Simulation summary

Zr<sub>2</sub>VN<sub>3</sub> (Immm, #71)
functional: SevenNet-l3i5 (machine-learned potential)
formation energy from the elements: -1.41 eV per atom

Mn4CoB2P (I4/mcm)
functional: PBE
formation energy from the elements: -0.44 eV per atom

TiHfCN (P4/mmm, #123)
functional: PBEsol
formation energy from the elements: -1.49 eV per atom

Cr<sub>3</sub>Ge<sub>2</sub> (P-6m2, #187)
functional: PBEsol
formation energy from the elements: 0.03 eV per atom

TiGeO<sub>4</sub> (Cmmm, #65)
functional: SCAN
formation energy from the elements: -2.64 eV per atom

Ga<sub>5</sub>InN<sub>6</sub> (Cm, #8)
functional: PET-MAD-S 1.6 (machine-learned potential)
formation energy from the elements: -0.55 eV per atom

TiAgAl<sub>2</sub> (P4/mmm, #123)
functional: PBE
formation energy from the elements: -0.30 eV per atom

YZnFeO<sub>4</sub> (R3m, #160)
functional: r²SCAN
remark: doubtful: it includes the strain energy of another functional's geometry
formation energy from the elements: -2.41 eV per atom

Au<sub>4</sub>N<sub>3</sub>F<sub>3</sub> (C2, #5)
functional: r²SCAN
formation energy from the elements: 0.33 eV per atom

Li<sub>4</sub>OS (P-43m, #215)
functional: PBE
formation energy from the elements: -1.34 eV per atom

ZrSi<sub>3</sub>O<sub>8</sub> (C222, #21)
functional: r²SCAN
remark: doubtful: it includes the strain energy of another functional's geometry
formation energy from the elements: -2.81 eV per atom

Ta2NbSi6 (C222)
functional: PBE
remark: doubtful: it includes the strain energy of another functional's geometry
formation energy from the elements: -0.50 eV per atom

Mn<sub>3</sub>PtNi<sub>2</sub>Sb<sub>3</sub> (P3m1, #156)
functional: r²SCAN
remark: doubtful: it includes the strain energy of another functional's geometry
formation energy from the elements: -0.45 eV per atom

Sc2LuAl3O9 (Cmmm)
functional: PBE
formation energy from the elements: -2.96 eV per atom

In<sub>4</sub>P<sub>2</sub>AsSb (C2, #5)
functional: PET-OMat-S (machine-learned potential)
formation energy from the elements: -0.17 eV per atom

cubic LaScO<sub>3</sub>
functional: PW91
formation energy from the elements: -3.58 eV per atom